Calculated properties

Task: estimate the r2SCAN+rVV10 result for the reaction O-H* + GaCl3 → O-GaCl2* + HCl at a full inhibitor layer of (dimethylamino)trimethylsilane (bound by SiMe3(NMe2) + H* → SiC3H9* + C2H7N; 2.5 per nm²) on amorphous HfO<sub>2</sub> film surface with an areal OH density of 6.7/nm² (A = 1.19 nm² per cell) (remark: not checked against measurements; from a constrained structure, not a true saddle; one patch of a glass that a learned potential made; the top may be a constrained point on the way into the layer).
Answer: transition-state energy (relative to the separated reactants) -0.38 eV and shift of the transition-state energy by the inhibitor (inhibited less uninhibited surface, each at its best site) 0.83 eV

Q: What does rev-vdW-DF2//r2SCAN+rVV10 give for the reaction MoO2Cl2 → MoO2Cl* + Cl* at a full inhibitor layer of butanethiol (bound by BuSH → C4H9S* + ½ H2; 5.6 per nm²) on bare Cu(110) slab (A = 1.08 nm² per cell) (remark: not checked against measurements; the inhibitors move aside, over an unknown barrier; the top may be a constrained point on the way into the layer)?
A: The transition-state energy (relative to the separated reactants) is 1.77 eV.